Relaxed structures from a DFT study of a Si vacancy near the interface of Si2N2O on Si(001)

They can include metastable forms and reference structures, such as a clean host or a free molecule. Learned potentials proposed many of the starting structures, and made any amorphous part.

A periodic cell (H8N50O25Si160, charge +2), relaxed in r2SCAN:
243
Lattice="11.5491 0 0 0 11.5491 0 -0.0578 0.2343 28.0609" pbc="T T T"
O 7.357 7.57 0.084
N 11.282 0.186 0.192
O 5.905 3.084 0.167
Si 6.696 11.008 0.396
N 1.844 4.663 0.644
Si 9.481 3.957 0.811
Si 5.889 7.612 0.824
Si 1.294 7.788 0.839
Si 1.348 0.129 0.868
Si 9.683 0.083 0.982
Si 2.886 3.296 1.01
Si 10.428 7.849 0.961
Si 5.1 3.599 1.497
Si 1.79 5.837 1.992
Si 1.875 9.711 2.037
Si 9.62 5.925 2.103
Si 9.347 2.057 2.24
Si 5.721 5.753 2.248
Si 5.972 9.598 2.155
Si 9.754 9.687 2.269
Si 1.79 1.808 2.451
Si 3.88 9.807 3.314
Si 5.026 2.207 3.446
Si 3.733 5.902 3.446
Si 11.524 5.757 3.51
Si 7.716 5.878 3.521
Si 11.347 2.047 3.629
Si 7.817 9.649 3.607
Si 0.101 9.744 3.621
Si 7.482 1.991 3.74
Si 3.952 0.269 4.581
Si 4.01 3.963 4.802
Si 3.845 7.866 4.778
Si 0.033 7.74 4.871
Si 0.011 0.115 4.958
Si 0.003 3.937 4.965
Si 7.751 3.988 4.958
Si 7.72 7.746 4.959
Si 7.738 11.587 4.982
Si 2.045 0.186 6.14
Si 5.755 0.106 6.231
Si 2.036 3.884 6.164
Si 1.968 7.808 6.214
Si 5.743 7.809 6.235
Si 9.662 0.066 6.343
Si 9.658 3.952 6.329
Si 5.823 4.053 6.296
Si 9.67 7.762 6.286
Si 2.009 5.829 7.532
Si 1.989 9.773 7.534
Si 1.986 2.031 7.597
Si 5.785 2.063 7.578
Si 5.747 9.741 7.605
Si 9.632 2.019 7.659
Si 5.785 5.922 7.672
Si 9.651 5.862 7.679
Si 9.647 9.69 7.667
Si 0.09 5.811 8.94
Si 0.045 2.017 8.965
Si 3.887 2.05 8.977
Si 7.691 2.03 8.985
Si 3.851 5.841 8.999
Si 7.715 5.87 9.023
Si 0.074 9.735 8.956
Si 3.852 9.741 8.991
Si 7.686 9.737 8.988
Si 0.036 0.111 10.333
Si 3.868 0.145 10.342
Si 0.077 7.754 10.264
Si 3.844 7.782 10.309
Si 7.692 7.804 10.338
Si 7.687 0.128 10.364
Si 0.044 3.918 10.367
Si 3.845 3.927 10.402
Si 7.69 3.926 10.392
Si 9.675 7.754 11.593
Si 5.763 0.139 11.747
Si 9.649 0.114 11.685
Si 1.952 0.18 11.71
Si 9.652 3.903 11.729
Si 5.757 7.739 11.677
Si 1.952 7.776 11.683
Si 1.928 3.91 11.803
Si 5.764 3.895 11.774
Si 9.663 9.67 12.923
Si 1.93 9.756 12.941
Si 9.61 5.877 13.021
Si 5.719 9.687 12.966
Si 9.682 1.989 13.147
Si 5.77 5.832 13.094
Si 1.945 5.885 13.099
Si 1.914 2.007 13.248
Si 5.744 2.017 13.234
Si 7.699 9.534 14.18
Si 3.798 9.7 14.326
Si 0.028 9.836 14.271
Si 7.708 5.776 14.44
Si 11.516 5.996 14.373
Si 7.758 1.94 14.505
Si 3.873 5.809 14.493
Si -0.013 2.045 14.673
Si 3.812 1.988 14.694
Si 7.667 11.363 15.566
Si 7.605 7.741 15.714
Si 3.785 7.804 15.711
Si -0.014 8.001 15.655
Si 0.013 4.193 15.834
Si 7.83 3.889 15.887
Si 3.803 11.443 15.899
Si 11.447 11.502 15.93
Si 3.818 4.008 16.066
Si 9.56 8.221 16.894
Si 5.853 10.679 16.871
Si 1.861 7.867 17.081
Si 5.655 8.16 17.062
Si 5.896 3.671 17.215
Si 9.37 11.114 17.152
Si 9.745 4.415 17.304
Si 1.811 4.642 17.318
Si 1.827 11.103 17.258
O 9.273 1.005 17.975
N 1.702 6.301 18.02
N 1.901 9.444 17.985
N 9.098 9.586 18.038
N 6.068 2.186 18.246
H 10.089 3.347 18.266
Si 9.768 6.573 18.449
O 5.327 7.263 18.442
O 1.511 3.505 18.484
N 1.935 0.659 18.602
N 6.294 4.686 18.622
Si 6.148 0.485 18.702
N 8.256 7.145 19.08
Si 1.731 2.206 19.42
Si 5.494 5.966 19.435
Si 8.839 1.453 19.46
Si 6.625 3.251 19.494
Si 8.296 8.841 19.471
N 11.027 7.039 19.616
N 4.857 11.188 19.582
Si 3.322 0.337 19.701
Si 1.123 6.549 19.675
Si 1.668 9.446 19.697
N 7.489 0.466 19.849
N 8.232 3.01 19.935
H 7.913 6.663 19.907
N 3.37 2.04 19.98
N 4.097 5.122 20.002
O 6.816 9.366 19.958
O 0.095 9.641 20.069
N 2.125 7.898 20.337
O 10.12 1.169 20.415
N 2.54 10.629 20.613
Si 4.108 3.405 20.671
Si 10.841 8.374 20.715
Si 5.496 9.985 20.75
O 5.703 3.102 20.846
N 1.336 5.312 20.788
N 0.805 2.498 20.935
O 6.249 6.437 20.864
N 9.227 8.783 20.929
Si 2.995 5.464 21.252
N 4.743 8.563 21.486
Si 7.465 0.329 21.562
Si 10.835 2.078 21.555
Si 8.42 3.271 21.646
O 10.03 3.502 21.762
Si 1.326 3.91 21.799
Si 3.078 8.114 21.817
N 3.049 3.87 21.895
N 5.998 11.131 21.98
H 7.678 4.445 22.081
Si 5.908 7.385 22.171
O 11.487 8.084 22.179
Si 2.405 10.772 22.284
N 8.673 10.96 22.316
N 8.018 1.768 22.448
N 3.059 6.567 22.531
Si 8.67 9.271 22.467
N 7.226 8.337 22.812
O 1.054 11.428 22.825
O 3.59 11.679 22.834
N 2.53 9.24 22.966
Si 5.133 0.301 23.24
N 10.726 1.428 23.176
Si 9.127 0.719 23.344
H 5.972 2.571 23.295
N 5.14 2.017 23.432
N 0.778 4.295 23.458
N 5.361 6.309 23.562
Si 11.044 8.013 23.734
H 6.943 8.547 23.77
Si 0.764 1.083 23.867
N 9.737 9.134 23.89
N 2.137 2.128 23.98
Si 3.734 5.945 24.013
N 10.405 6.459 23.972
O 7.78 5.646 24.119
Si 3.811 2.587 24.306
N 3.442 4.291 24.486
Si 11.281 5.104 24.468
Si 2.138 9.339 24.616
Si 1.831 3.674 24.703
N 0.842 8.163 24.807
N 5.473 11.34 24.835
Si 9.14 5.845 24.911
Si 6.376 5.906 24.853
N 8.568 11.599 24.867
H 1.665 10.646 24.964
N 9.899 4.313 25.126
H 5.236 10.4 25.131
Si 9.239 10.058 25.241
O 0.504 0.739 25.435
N 3.186 6.771 25.435
O 3.45 9.306 25.669
O 6.422 7.271 25.753
O 6.144 4.651 25.891
N 0.643 5.547 25.927
Si 1.49 6.992 25.874
Si 5.406 0.992 26.046
N 4.034 1.992 25.977
N 6.859 1.976 26.129
O 8.093 9.257 26.092
Si 8.259 1.006 26.279
O 8.88 6.703 26.269
O 10.428 10.485 26.271
N 9.774 1.755 26.424
N 1.546 3.23 26.386
Si 10.957 0.474 26.555
Si 9.764 3.446 26.566
Si 7.712 7.778 26.586
Si 3.522 7.984 26.624
Si 6.783 3.527 26.921
Si 2.747 2.186 27.107
Si 0.806 4.478 27.325
N 1.946 7.784 27.339
N 8.351 3.921 27.466
O 5.446 11.666 27.48
O 2.27 0.698 27.641
H 9.918 8.255 27.634
O 4.675 8.042 27.743
N 10.809 4.005 27.823
N 8.17 11.708 27.898

A periodic cell (H8N50O25Si160, charge +1, net moment 1 μB), relaxed in r2SCAN:
243
Lattice="11.5491 0 0 0 11.5491 0 -0.0578 0.2343 28.0609" pbc="T T T"
O 7.348 7.586 0.099
N 11.291 0.237 0.154
O 6.049 2.942 0.201
N 3.476 3.3 0.358
Si 6.708 11.014 0.378
Si 9.444 3.913 0.769
Si 5.865 7.635 0.829
Si 1.341 0.271 0.884
Si 1.321 7.688 0.895
Si 9.691 0.088 0.956
Si 10.447 7.797 0.985
Si 4.928 3.474 1.249
Si 2.051 3.878 1.24
Si 1.835 9.74 1.955
Si 5.623 5.702 2.133
Si 9.615 5.883 2.097
Si 5.926 9.655 2.142
Si 9.255 2.051 2.232
Si 9.747 9.684 2.241
Si 1.932 5.926 2.36
Si 1.596 1.875 2.546
Si 3.801 9.995 3.248
Si 4.945 2.366 3.382
Si 7.648 5.855 3.456
Si 11.479 5.805 3.599
Si 3.879 6.11 3.629
Si 7.787 9.681 3.579
Si 0.084 9.787 3.605
Si 11.156 2.043 3.692
Si 7.364 2.051 3.709
Si 3.326 0.703 4.002
Si 4.028 4.081 4.85
Si 3.891 8.113 4.845
Si 7.654 0.079 4.949
Si -0.005 7.809 4.899
Si 7.688 7.757 4.91
Si 11.465 0.13 4.999
Si 11.502 3.947 4.998
Si 7.737 4.015 4.954
Si 2.011 0.287 6.082
Si 2.016 3.948 6.153
Si 1.962 7.887 6.208
Si 5.773 0.137 6.323
Si 9.562 0.088 6.349
Si 5.834 4.088 6.325
Si 9.622 7.805 6.286
Si 5.771 7.91 6.279
Si 9.617 3.996 6.353
Si 1.995 5.894 7.519
Si 1.987 9.86 7.502
Si 1.969 2.094 7.584
Si 5.779 2.107 7.61
Si 9.6 2.047 7.662
Si 9.627 5.907 7.688
Si 5.778 5.978 7.675
Si 9.596 9.724 7.683
Si 5.781 9.796 7.682
Si 0.076 5.867 8.932
Si 0.061 9.793 8.927
Si 0.026 2.061 8.951
Si 3.862 2.088 8.976
Si 7.682 2.066 9.015
Si 3.835 5.881 8.99
Si 7.698 5.916 9.04
Si 3.834 9.785 8.99
Si 7.692 9.774 9.064
Si 0.024 0.155 10.325
Si 3.856 0.185 10.345
Si 0.071 7.807 10.251
Si 3.827 7.817 10.304
Si 7.684 0.174 10.403
Si 0.033 3.96 10.357
Si 3.834 3.965 10.398
Si 7.684 3.966 10.405
Si 7.684 7.828 10.376
Si 9.68 7.791 11.602
Si 1.938 0.207 11.708
Si 9.653 0.151 11.7
Si 9.649 3.94 11.734
Si 1.938 7.809 11.681
Si 5.732 7.77 11.684
Si 5.744 0.169 11.757
Si 1.914 3.942 11.798
Si 5.75 3.925 11.777
Si 9.66 9.701 12.93
Si 1.926 9.784 12.944
Si 9.613 5.907 13.026
Si 5.708 9.713 12.97
Si 1.938 5.912 13.097
Si 5.76 5.858 13.096
Si 1.908 2.034 13.246
Si 5.736 2.046 13.24
Si 9.684 2.022 13.155
Si 7.688 9.563 14.176
Si 3.791 9.72 14.332
Si 0.024 9.853 14.275
Si 7.702 5.805 14.437
Si 11.515 6.014 14.377
Si 7.754 1.961 14.505
Si 3.867 5.827 14.495
Si 3.805 2.006 14.696
Si -0.013 2.061 14.677
Si 7.67 11.382 15.572
Si 3.787 7.821 15.716
Si 7.608 7.769 15.71
Si -0.008 8.015 15.657
Si 0.018 4.204 15.832
Si 7.83 3.91 15.88
Si 3.803 11.457 15.906
Si 11.45 11.512 15.937
Si 3.822 4.021 16.068
Si 9.563 8.228 16.891
Si 5.855 10.693 16.873
Si 1.862 7.869 17.076
Si 5.661 8.173 17.062
Si 5.905 3.68 17.214
Si 9.37 11.119 17.15
Si 9.747 4.421 17.295
Si 1.816 4.641 17.312
Si 1.83 11.104 17.258
O 9.285 1.012 17.977
N 1.707 6.299 18.016
N 1.902 9.444 17.987
N 9.105 9.591 18.045
N 6.08 2.192 18.247
H 10.082 3.35 18.258
Si 9.772 6.574 18.434
O 5.335 7.269 18.444
O 1.519 3.498 18.477
N 1.934 0.648 18.612
N 6.311 4.691 18.624
Si 6.152 0.487 18.703
N 8.26 7.14 19.073
Si 1.74 2.199 19.412
Si 5.504 5.969 19.432
Si 8.848 1.452 19.461
Si 6.64 3.255 19.494
Si 8.306 8.834 19.466
N 11.032 7.028 19.61
N 4.864 11.187 19.593
Si 3.325 0.326 19.706
Si 1.128 6.539 19.665
Si 1.668 9.436 19.694
N 7.497 0.465 19.846
N 8.243 3.007 19.944
H 7.926 6.657 19.904
N 3.381 2.033 19.971
N 4.105 5.119 19.989
O 6.827 9.359 19.96
O 0.099 9.626 20.083
N 2.13 7.887 20.333
O 10.127 1.16 20.417
N 2.544 10.61 20.614
Si 4.12 3.4 20.659
Si 10.848 8.352 20.716
Si 5.506 9.977 20.748
O 5.714 3.106 20.842
N 1.34 5.302 20.779
N 0.814 2.485 20.926
O 6.251 6.434 20.869
N 9.233 8.754 20.929
Si 3 5.456 21.236
N 4.747 8.56 21.49
Si 7.485 0.311 21.556
Si 10.849 2.062 21.557
Si 8.433 3.254 21.655
O 10.044 3.486 21.77
Si 1.336 3.896 21.786
Si 3.082 8.103 21.811
N 3.057 3.863 21.878
N 6.023 11.111 21.98
H 7.692 4.425 22.101
Si 5.912 7.381 22.177
O 11.496 8.048 22.179
Si 2.411 10.746 22.284
N 8.702 10.94 22.293
N 8.037 1.747 22.45
N 3.067 6.555 22.517
Si 8.681 9.253 22.463
N 7.236 8.326 22.817
O 1.068 11.414 22.826
O 3.604 11.655 22.805
N 2.525 9.216 22.976
Si 5.14 0.282 23.223
N 10.747 1.408 23.178
Si 9.148 0.69 23.335
H 6.006 2.53 23.301
N 5.154 1.997 23.4
N 0.786 4.262 23.444
N 5.363 6.316 23.572
Si 11.043 7.97 23.732
H 6.961 8.53 23.778
Si 0.796 1.073 23.866
N 9.75 9.104 23.882
N 2.174 2.114 23.954
Si 3.737 5.938 24.002
N 10.393 6.422 23.957
O 7.762 5.62 24.134
Si 3.84 2.584 24.286
Si 11.27 5.061 24.443
N 3.458 4.284 24.456
Si 2.097 9.292 24.621
Si 1.855 3.658 24.688
N 0.83 8.096 24.821
N 5.447 11.314 24.821
N 8.562 11.543 24.837
Si 9.132 5.818 24.907
Si 6.362 5.889 24.871
H 1.577 10.584 24.949
N 9.879 4.275 25.076
H 5.188 10.383 25.124
Si 9.258 10.024 25.235
O 0.553 0.738 25.439
N 3.182 6.749 25.427
O 3.372 9.287 25.712
O 6.427 7.245 25.779
O 6.106 4.622 25.895
N 0.631 5.471 25.911
Si 1.482 6.914 25.886
Si 5.427 0.977 26.018
N 4.11 2.041 25.966
N 6.884 1.945 26.058
O 8.126 9.221 26.098
Si 8.266 0.964 26.238
O 10.454 10.48 26.244
N 9.771 1.725 26.34
O 8.885 6.673 26.274
N 1.611 3.2 26.361
Si 10.971 0.476 26.526
Si 9.723 3.408 26.507
Si 7.721 7.753 26.608
Si 3.498 7.946 26.638
Si 6.784 3.478 26.88
Si 2.926 2.392 27.149
Si 0.763 4.346 27.311
N 8.334 3.912 27.401
N 1.949 7.642 27.383
O 5.462 11.664 27.452
H 9.983 8.208 27.639
O 4.674 8.071 27.721
O 2.39 0.983 27.814
N 10.75 3.929 27.769
N 8.182 11.697 27.862

A periodic cell (H8N50O25Si160), relaxed in r2SCAN:
243
Lattice="11.5491 0 0 0 11.5491 0 -0.0578 0.2343 28.0609" pbc="T T T"
O 7.322 7.612 0.108
N 11.504 0.22 0.247
O 6.187 3.064 0.417
Si 6.653 11.478 0.637
N 2.055 4.683 0.701
Si 3.699 3.959 0.786
Si 1.257 7.754 0.818
Si 5.808 7.778 0.77
Si 9.662 3.965 0.875
Si 9.822 0.116 1.001
Si 1.561 0.188 0.99
Si 10.398 7.85 0.954
Si 6.119 1.982 1.725
Si 5.337 5.759 1.834
Si 1.734 5.834 2.037
Si 1.893 9.65 2.006
Si 9.532 5.943 2.089
Si 5.93 9.708 2.082
Si 9.77 2.062 2.283
Si 9.75 9.697 2.254
Si 4.012 2.711 2.71
Si 2.193 1.344 2.987
Si 7.443 5.82 3.257
Si 3.853 9.707 3.324
Si 3.658 5.969 3.436
Si 7.75 2.051 3.454
Si 11.426 5.729 3.499
Si 7.748 9.638 3.528
Si 0.088 9.714 3.603
Si 0.069 1.987 3.749
Si 3.852 4.003 4.702
Si 3.446 11.586 4.672
Si 7.561 0.091 4.79
Si 7.646 3.984 4.771
Si 7.588 7.68 4.8
Si 3.775 7.855 4.793
Si 11.521 7.709 4.85
Si 11.494 3.934 4.985
Si 11.417 11.578 5.023
Si 5.523 0.179 6.017
Si 5.721 3.984 6.135
Si 1.958 3.882 6.164
Si 9.517 3.938 6.229
Si 9.539 7.705 6.182
Si 1.885 7.751 6.223
Si 5.681 7.795 6.187
Si 9.431 0.054 6.255
Si 1.792 11.537 6.33
Si 5.672 2.045 7.488
Si 5.624 9.79 7.471
Si 1.879 1.988 7.574
Si 9.513 2.004 7.582
Si 1.936 5.792 7.55
Si 9.561 5.825 7.612
Si 5.706 5.859 7.562
Si 9.485 9.654 7.573
Si 1.824 9.63 7.654
Si 3.796 2.031 8.928
Si 7.579 2.013 8.916
Si 11.475 2.006 8.916
Si -0.014 5.787 8.911
Si 7.542 9.734 8.911
Si 3.807 5.816 8.963
Si 7.619 5.835 8.954
Si 3.782 9.713 8.958
Si 11.428 9.665 8.96
Si 3.796 0.129 10.303
Si 7.601 0.115 10.309
Si 11.48 0.089 10.288
Si 7.609 3.901 10.343
Si 11.501 3.894 10.34
Si 11.5 7.706 10.27
Si 3.802 7.756 10.28
Si 7.583 7.784 10.267
Si 3.782 3.904 10.368
Si 9.554 7.734 11.573
Si 1.881 7.764 11.636
Si 5.69 0.124 11.714
Si 9.56 0.106 11.653
Si 1.869 0.16 11.662
Si 5.698 3.881 11.749
Si 9.565 3.892 11.703
Si 5.691 7.724 11.665
Si 1.856 3.9 11.765
Si 1.882 9.743 12.912
Si 5.673 9.678 12.947
Si 9.595 9.661 12.896
Si 9.53 5.863 13.007
Si 9.619 1.979 13.123
Si 5.717 5.816 13.079
Si 1.892 5.878 13.069
Si 1.861 1.994 13.213
Si 5.695 2.004 13.211
Si 7.647 9.55 14.176
Si -0.025 9.826 14.242
Si 11.46 5.998 14.344
Si 3.753 9.698 14.31
Si 7.648 5.778 14.439
Si 7.708 1.938 14.494
Si 3.822 5.806 14.482
Si 11.488 2.04 14.646
Si 3.765 1.982 14.673
Si 11.507 8 15.641
Si 7.65 11.37 15.576
Si 3.761 7.808 15.708
Si 7.579 7.752 15.708
Si -0.01 4.196 15.812
Si 7.805 3.892 15.875
Si 3.782 11.44 15.89
Si 11.429 11.495 15.912
Si 3.799 4.001 16.063
Si 9.538 8.219 16.892
Si 5.839 10.696 16.884
Si 1.836 7.874 17.073
Si 5.64 8.174 17.06
Si 5.897 3.676 17.221
Si 9.365 11.12 17.151
Si 9.729 4.424 17.289
Si 1.794 4.645 17.307
Si 1.815 11.115 17.255
O 9.318 1.002 18
N 1.693 6.304 18.015
N 1.88 9.454 17.986
N 9.098 9.59 18.043
H 10.07 3.347 18.242
N 6.104 2.196 18.256
O 5.335 7.276 18.447
O 1.492 3.516 18.483
Si 9.773 6.582 18.45
N 1.945 0.68 18.595
N 6.321 4.701 18.621
Si 6.182 0.495 18.721
N 8.276 7.156 19.114
Si 1.74 2.226 19.426
Si 5.516 5.981 19.44
Si 8.883 1.461 19.483
Si 6.665 3.268 19.495
Si 8.312 8.857 19.486
N 11.043 7.046 19.614
N 4.882 11.216 19.602
Si 3.341 0.358 19.689
Si 1.145 6.554 19.68
Si 1.684 9.454 19.703
N 7.533 0.474 19.869
H 7.946 6.68 19.95
N 3.387 2.063 19.97
N 8.267 3.02 19.954
N 4.121 5.131 19.993
O 6.83 9.377 19.97
O 0.121 9.64 20.118
N 2.158 7.905 20.33
O 10.155 1.187 20.454
N 2.563 10.648 20.601
Si 4.141 3.418 20.674
Si 10.849 8.367 20.727
O 5.736 3.12 20.837
N 1.374 5.329 20.804
Si 5.525 10.014 20.771
O 6.252 6.46 20.879
N 9.246 8.822 20.944
N 0.834 2.52 20.951
Si 3.035 5.482 21.255
N 4.776 8.601 21.529
Si 7.52 0.346 21.59
Si 10.874 2.095 21.601
Si 8.451 3.283 21.668
O 10.06 3.519 21.791
Si 1.376 3.92 21.825
Si 3.104 8.141 21.816
N 3.097 3.892 21.905
N 6.047 11.154 21.979
H 7.707 4.463 22.087
Si 5.947 7.398 22.209
O 11.464 8.007 22.186
Si 2.429 10.809 22.272
N 8.715 10.985 22.374
N 8.061 1.786 22.48
N 3.139 6.594 22.524
Si 8.712 9.296 22.505
N 7.289 8.324 22.842
O 1.13 11.567 22.796
O 3.642 11.658 22.849
N 2.464 9.259 22.929
Si 5.18 0.353 23.222
N 10.773 1.466 23.235
H 6.007 2.59 23.324
Si 9.171 0.749 23.413
N 5.138 2.073 23.353
N 0.838 4.307 23.46
N 5.444 6.309 23.606
Si 11.026 7.958 23.745
H 7.082 8.41 23.837
Si 0.848 1.162 23.913
N 9.79 9.148 23.918
N 2.196 2.225 24.031
Si 3.81 5.998 24.02
N 10.385 6.417 24.016
O 7.803 5.528 24.227
Si 3.865 2.644 24.315
N 3.521 4.363 24.516
Si 11.315 5.077 24.458
Si 2.001 9.334 24.564
Si 1.901 3.795 24.811
N 0.837 8.056 24.783
H 1.284 10.534 24.825
N 5.616 11.429 24.784
N 8.664 11.63 24.946
Si 9.166 5.784 25.003
Si 6.416 5.889 24.955
H 5.713 10.463 25.058
N 9.984 4.282 25.187
Si 9.341 10.087 25.297
N 3.268 6.883 25.402
O 0.663 0.778 25.487
O 6.505 7.316 25.744
O 3.25 9.457 25.651
N 0.851 5.417 25.844
Si 1.573 6.944 25.845
Si 5.566 1.023 26.047
N 4.212 2.051 25.957
O 6.221 4.701 26.102
O 8.213 9.255 26.134
N 7.01 2.031 26.174
O 8.9 6.669 26.341
O 10.557 10.511 26.306
Si 8.391 1.024 26.407
N 9.94 1.751 26.491
N 1.77 3.241 26.498
Si 11.128 0.49 26.621
Si 9.922 3.436 26.641
Si 7.765 7.8 26.644
Si 3.491 8.139 26.583
Si 6.933 3.53 27.061
Si 3.099 2.414 27.209
N 1.955 7.742 27.328
Si 1.006 4.457 27.409
O 5.591 11.649 27.398
N 8.525 3.901 27.548
O 4.701 8.334 27.599
H 9.894 8.274 27.629
N 10.98 4.077 27.855
N 8.267 0.271 28.01
O 2.577 1.033 27.952

A periodic cell (H8N50O25Si160, charge -1, net moment 1 μB), relaxed in r2SCAN:
243
Lattice="11.5491 0 0 0 11.5491 0 -0.0578 0.2343 28.0609" pbc="T T T"
O 7.353 7.534 0.095
N 11.294 0.131 0.163
Si 6.616 11.532 0.689
Si 9.54 3.911 0.813
N 1.922 4.467 0.786
Si 1.309 0.099 0.904
Si 1.292 7.714 0.861
Si 5.902 7.67 0.886
Si 9.699 0.09 0.994
Si 10.421 7.825 0.981
Si 3.127 3.158 1.153
Si 5.381 3.7 1.224
Si 1.797 5.75 2.03
Si 9.606 5.89 2.103
Si 1.86 9.664 2.088
Si 5.961 9.69 2.087
Si 5.969 1.67 2.219
Si 9.786 2.052 2.284
Si 5.704 5.779 2.261
Si 9.733 9.675 2.276
Si 2.836 2.129 3.327
Si 3.885 9.78 3.324
Si 11.5 5.7 3.529
Si 3.704 5.876 3.476
Si 7.691 5.869 3.52
Si 0.319 1.979 3.565
Si 7.832 1.971 3.566
Si 7.763 9.634 3.584
Si 0.069 9.701 3.645
Si 3.699 0.223 4.612
Si 3.661 3.908 4.778
Si 3.784 7.854 4.779
Si 7.721 0.059 4.902
Si 7.666 3.915 4.864
Si -0.011 7.693 4.881
Si 7.687 7.739 4.946
Si 0.011 0.093 4.956
Si 11.492 3.851 4.958
Si 5.659 0.156 6.069
Si 5.655 3.91 6.114
Si 1.951 0.071 6.242
Si 1.913 7.783 6.238
Si 5.692 7.78 6.206
Si 9.552 3.901 6.269
Si 1.868 3.956 6.281
Si 9.621 7.734 6.287
Si 9.613 11.6 6.286
Si 5.714 2.024 7.529
Si 5.687 5.815 7.541
Si 5.682 9.771 7.502
Si 1.905 2.007 7.6
Si 9.578 1.988 7.631
Si 9.59 5.806 7.643
Si 1.905 5.859 7.621
Si 1.9 9.707 7.611
Si 9.608 9.682 7.64
Si 3.824 2.031 8.95
Si 7.624 2.008 8.94
Si 7.618 5.815 8.942
Si 7.612 9.738 8.92
Si 11.524 2.005 8.964
Si -0.017 5.816 8.979
Si 3.814 5.818 8.979
Si -0.012 9.699 8.994
Si 3.826 9.724 8.968
Si 3.823 0.132 10.324
Si 7.631 0.112 10.331
Si 11.525 0.101 10.337
Si -0.012 7.738 10.307
Si 3.827 7.763 10.288
Si 7.614 7.775 10.257
Si -0.016 3.901 10.374
Si 3.803 3.907 10.384
Si 7.637 3.899 10.357
Si 9.575 7.747 11.583
Si 5.716 0.127 11.73
Si 9.587 0.107 11.675
Si 1.906 0.167 11.697
Si 9.589 3.898 11.723
Si 5.72 7.732 11.663
Si 1.916 7.765 11.661
Si 1.884 3.903 11.792
Si 5.722 3.883 11.758
Si 1.9 9.745 12.931
Si 9.603 9.664 12.915
Si 9.556 5.873 13.016
Si 5.689 9.678 12.957
Si 9.636 1.982 13.14
Si 5.74 5.822 13.082
Si 1.917 5.88 13.089
Si 1.883 2 13.239
Si 5.712 2.009 13.223
Si 7.656 9.551 14.188
Si 3.767 9.7 14.321
Si -0.012 9.827 14.254
Si 7.667 5.783 14.445
Si 11.48 6.002 14.358
Si 7.722 1.942 14.505
Si 3.846 5.808 14.489
Si 3.783 1.986 14.688
Si 11.503 2.042 14.662
Si 7.651 11.373 15.581
Si 3.769 7.808 15.711
Si 7.593 7.753 15.717
Si -0.026 8.003 15.653
Si -0.006 4.199 15.825
Si 7.81 3.894 15.884
Si 3.79 11.443 15.9
Si 11.434 11.495 15.925
Si 3.802 4.006 16.07
Si 9.551 8.224 16.898
Si 5.841 10.695 16.888
Si 1.849 7.871 17.084
Si 5.645 8.175 17.055
Si 5.89 3.672 17.218
Si 9.36 11.124 17.154
Si 9.731 4.426 17.301
Si 1.793 4.646 17.319
Si 1.822 11.112 17.262
O 9.285 1.01 17.996
N 1.69 6.304 18.032
N 1.902 9.45 17.991
N 9.097 9.595 18.044
N 6.081 2.194 18.256
H 10.071 3.353 18.26
O 5.316 7.267 18.429
O 1.489 3.51 18.488
Si 9.773 6.585 18.456
N 1.933 0.671 18.61
N 6.299 4.694 18.62
Si 6.156 0.495 18.721
N 8.265 7.159 19.091
Si 1.728 2.22 19.432
Si 5.498 5.978 19.425
Si 8.852 1.465 19.48
Si 6.638 3.264 19.499
Si 8.301 8.856 19.476
N 11.029 7.039 19.64
N 4.858 11.215 19.605
Si 3.318 0.351 19.715
Si 1.127 6.547 19.696
Si 1.67 9.454 19.702
N 7.501 0.481 19.871
H 7.918 6.679 19.916
O 6.818 9.388 19.947
N 3.372 2.059 19.978
N 8.241 3.023 19.956
N 4.11 5.135 20.012
O 0.093 9.649 20.056
O 10.134 1.19 20.434
N 2.122 7.907 20.351
N 2.531 10.639 20.622
Si 4.123 3.414 20.686
Si 10.85 8.388 20.724
O 5.716 3.113 20.846
N 1.351 5.311 20.808
O 6.271 6.476 20.829
Si 5.51 10.015 20.762
N 9.235 8.8 20.935
N 0.818 2.505 20.955
Si 3.009 5.474 21.267
N 4.737 8.589 21.458
Si 7.487 0.345 21.591
Si 10.847 2.09 21.588
Si 8.425 3.276 21.674
O 10.036 3.515 21.779
Si 1.358 3.902 21.838
Si 3.083 8.127 21.83
N 3.078 3.883 21.912
N 6.016 11.153 21.991
H 7.682 4.449 22.11
Si 5.919 7.437 22.124
O -0.036 8.133 22.187
Si 2.421 10.791 22.3
N 8.706 10.985 22.338
N 8.034 1.781 22.478
N 3.076 6.58 22.542
Si 8.693 9.297 22.478
N 7.193 8.447 22.759
O 1.08 11.462 22.842
O 3.612 11.722 22.788
N 2.569 9.262 22.991
N 10.744 1.445 23.206
Si 5.145 0.333 23.252
Si 9.139 0.733 23.401
N 5.138 2.047 23.431
H 6.005 2.563 23.485
N 0.819 4.273 23.472
N 5.406 6.348 23.476
H 6.869 8.7 23.694
Si 11.102 8.052 23.756
Si 0.799 1.117 23.898
O 7.956 6.008 23.909
N 9.75 9.129 23.898
N 2.157 2.17 24.02
Si 3.798 5.955 24.018
N 10.54 6.487 24.017
Si 3.826 2.585 24.364
N 3.496 4.31 24.525
Si 11.33 5.084 24.476
Si 6.533 5.963 24.661
Si 2.184 9.349 24.655
Si 1.869 3.736 24.81
N 0.896 8.166 24.834
N 5.488 11.354 24.827
Si 9.212 5.923 24.882
N 8.564 11.602 24.907
H 1.7 10.661 24.958
N 9.898 4.353 25.098
H 5.389 10.39 25.115
Si 9.222 10.05 25.26
O 0.548 0.715 25.447
O 6.538 4.511 25.37
N 3.257 6.809 25.414
O 3.455 9.324 25.737
O 6.435 7.171 25.758
N 0.828 5.417 25.883
Si 1.562 6.949 25.862
N 4.062 1.951 26.006
Si 5.441 0.956 26.104
O 8.077 9.213 26.067
N 6.876 1.968 26.171
O 10.445 10.463 26.245
O 8.897 6.69 26.277
Si 8.285 1.005 26.381
N 9.826 1.764 26.369
Si 10.971 0.457 26.542
N 1.646 3.159 26.473
Si 9.809 3.456 26.542
Si 7.698 7.743 26.606
Si 6.872 3.614 26.718
Si 3.555 7.977 26.662
Si 2.834 2.122 27.207
Si 0.915 4.385 27.416
N 1.977 7.695 27.358
N 8.398 3.886 27.453
O 5.494 11.648 27.488
H 9.925 8.234 27.646
O 2.292 0.65 27.721
O 5.684 4.082 27.68
N 10.854 4.054 27.775
O 4.704 8.029 27.76
N 8.198 0.254 27.974
